| formula | symmetry | case | functional | result | measured |
|---|---|---|---|---|---|
| FeRhO4 | Cmmm | - | r²SCAN | density 6.45 g cm⁻³; energy above the convex hull of competing phases 34 meV per atom; cohesive energy 4.73 eV per atom; D(E_F) 0.44 per eV per atom | - |
| Mn5FeAl2 | Amm2 | - | r2SCAN+rVV10 | theoretical energy gap 0.00 eV | - |
| NbFeSi | Pnma | - | r²SCAN | transport spin polarization for the optimal current direction 2 %; max. AM spin splitting 0.40 eV; average altermagnetic spin splitting 0.082 eV; altermagnetic (AM) stabilisation energy ΔE = min(E_non-AM) − min(E_AM) 61.4 meV per magnetic atom | - |
| CsMoP2Se7 | C2 | double counting: following, kelvin: 600 | PBEsol+DMFT at 600 K | magnetic-ion contribution to the states at the poorer edge of that gap 57 % | - |
| Li3Nb4S8 | P-3m1 | - | r²SCAN | theoretical energy gap 0.00 eV | - |
| K2ZnSiO4 | Pc | - | GGA-PBE | density 3.20 g cm⁻³; energy above the convex hull of competing phases 6 meV per atom; cohesive energy 4.59 eV per atom | - |
| MoBr3 | P-62m | - | r2SCAN+rVV10 | density 4.86 g cm⁻³; cohesive energy 3.38 eV per atom | MoBr3 (hexagonal, P63/mcm): density = 4.89 g/cm³ (298 K) |
| PaCoGe | F-43m | - | r²SCAN | theoretical E_g^dir 0.79 eV | - |